{"compound": "a-InGaZnO4 (low density, 5.53 g/cc)", "system": "O atom (bonded to 1 In, 1 Ga and 1 Zn at 1.86 to 2.10 Å), quenched structure 8, no defects", "method": "r2SCAN with semicore states", "remark": "such values missed their lab check; a learned potential made the glass", "quadrupole coupling C_Q of ¹⁷O [MHz]": 4.33}